Computed values

BeCdS₂(102) slab in I4̄2d, no. 122
functional: DFT (r2SCAN)
surface energy γ: 0.52 J m-2

MnO₆SbSr₂ in I4/m, no. 87
functional: DFT (r2SCAN)
ΔHf: -2.48 eV atom⁻¹

Ni₃Fe₂(SeO₃)₆·2H₂O in P1̄, no. 2
functional: r2SCAN+U+rVV10
maximum atomic magnetic moment μ_max: 3.95 μ_B
magnetic polarization J: 0.00 T
magnetic energy difference ΔE = E_other − EFM (lowest-energy other order): -18 meV per magnetic atom

As₄CoLi₂O₂₀Ti₄ in P1, no. 1
functional: r2SCAN+U
calculated energy gap including spin-orbit interaction: 3.28 eV

TbBiTe3 in R3m
functional: r2SCAN+D4
average volume per atom: 35.0 Å3/atom

tetragonal TiSnO3 in P4mm
functional: r2SCAN+U+rVV10
ΔHf: -2.48 eV atom⁻¹

CoN₆O₁₂Tl₃ in Fm3̄, no. 202
functional: r2SCAN+rVV10
mass density: 5.36 g/cc
ΔE vs. competing phases: 67 meV per atom
E_coh: 3.96 eV atom⁻¹

B2 AuY
functional: r2SCAN with the RPA's correction
average E_f of a set of vacancies after RPA correction: 1.44 eV